According to ωB97X-D3(BJ), gaseous WOCl4(thf)⁺ (doublet, cation of: tetrachlorooxo(tetrahydrofuran)tungsten) has a center-to-ligand d$_{min}$(W–O) of 1.665 Å, a longest centre–ligand distance r$_{max}$(W–O) of 2.110 Å, a center-to-ligand d$_{min}$(W–Cl) of 2.212 Å, a longest centre–ligand distance r$_{max}$(W–Cl) of 2.573 Å, a minimum bond angle θ(Cl–W–Cl) of 62 deg and a ∠(Cl–W–Cl)_max of 152 deg.